First-principles data

compound, symmetry, case, method, E_vac − E_CBM [eV]
Ti₁₄MgO₂₅ (001), No. 15, "terminated by 5 O, with Ti₅O₅ beneath, from the bulk band edges", r2SCAN+U, 3.95
alpha-YSF, P4/nmm, "(100) surface, ending in YSF over YSF, from the bulk band edges", r2SCAN meta-GGA, 4.04